formula & case & method & remark & result \\
\hline
decomposition of surface-bound Mo(CH₃C(CH₂)(CH₃)N)((CH₃)₃CN) to adsorbed Mo((CH₃)₃CN) and CH₃C(CH₂)(CH₃)N fragments on the molybdenum (110) surface & - & rev-vdW-DF2 & this method missed its lab check; a ligand is bound by another atom than usual; the saddle has no imaginary mode on a rigid slab; the barrier may be too low, as DFT didn't follow the whole path & energy barrier for the surface reaction from the adsorbed initial state 0.92 eV \\
reaction RuCp2* → Ru(cyclo[CCHCHCHCH])(Cp)* + H* on Ru(0001) precovered with 10.1 H per nm² & simulation cell of 1.59 nm² in the surface plane & optB88-vdW//rev-vdW-DF2 & the same calculation in rev-vdW-DF2 missed its lab check on clean surfaces' barriers; the search may have missed a lower arrangement of the layer & energy barrier for the surface reaction from the adsorbed initial state 0.20 eV; coverage-induced shift of the transition-state energy from its clean-surface value, both relative to the gas phase 0.09 eV \\
loss of one H atom from adsorbed CH₂CHCO to the Rh(111) surface, leaving CH₂CCO* and H* & - & optB88-vdW//rev-vdW-DF2 & the same calculation in rev-vdW-DF2 missed its lab check & energy barrier for the surface reaction from the adsorbed initial state 0.89 eV \\
reaction (Cp)* → cyclo[CCHCHCHCH]* + H* on Si-terminated C49-TiSi2(021) (axes a < c < b) & - & rev-vdW-DF2 & this method missed its lab check & energy barrier for the surface reaction from the adsorbed initial state 0.86 eV \\
Ir(cyclo-CCHCHCHCH)* → Ir* + cyclo-CCHCHCHCH* on Ir(211) & - & RPBE//rev-vdW-DF2 & - & energy barrier for the surface reaction from the adsorbed initial state 1.32 eV \\